First-principles data

Formula, Space group, System, Theory, Result
TaV2N3, R32, -, PET-OMAD-S (machine-learned potential), formation energy -1.37 eV/atom
PdRuF6, R-3, -0.5% biaxial strain in the (0001) plane, SevenNet-0 (machine-learned potential), cell volume per atom 14.1 A^3/atom